First-principles data

Crystal	Symmetry	System	Theory	Result
Cu2PS4	I-42m	under biaxial strain of +1.2% in the (001) plane	LDA	density of states within about 0.2 eV of the Fermi level 0.896 states/eV per atom
PtCu2Ti	P4mm	-	LDA	density of states within about 0.2 eV of the Fermi level 0.799 states/eV per atom; mean Fermi velocity 3.178 10⁵ m/s